formula & space group & case & method & electron affinity [eV] \\
\hline
Bi3SbS6 & - & slab cut parallel to the (110) plane, thickness: approx. 8 Å, indexing: ordered cell & HSEsol & 4.32 \\
trigonal MgHgZn2Te4 (11-20) surface & P3m1, No. 156 & 8.8 Å thick & r2SCAN meta-GGA & 3.57 \\
cubic YFeF6 (001) surface & Fm-3m, No. 225 & 12.3 Å thick & HISS & 5.19 \\
orthorhombic Ga2MnWO8 (010) surface & Cmmm, No. 65 & 10.0 Å thick & DFT (PBEsol) & 6.31 \\